Simulation summary

1. Pca2_1 Hf0.5Zr0.5O2 (010) slab in vacuum (6 cation layers), polar along c, Hf and Zr ordered in alternate layers, after adsorption of 2 H2O on each face of the 27 Å² cell: one-shot HSE06 on r²SCAN+rVV10 orbitals and geometries (remark: not checked against measurements) energy measured from the monoclinic (P21/c) bulk and a reservoir of free H2O at 0 K 49.6 meV per cation